Computed values

- NaCu3S2 (Fd-3m, No. 227): r²SCAN with independent particles and HSE06's gap, where absorption reaches 1 per μm (remark: 0.44 eV above the gap) photon energy at which absorption reaches 1 per μm 2.84 eV
- LiYRh3Ir (R3m, No. 160): r²SCAN formation energy -0.5 eV/atom
- Na2ScInO4 (R-3m, No. 166): r²SCAN+rVV10 volume 12 Å³/atom
- MgZnF4 (P21/c): r²SCAN bulk modulus 110 GPa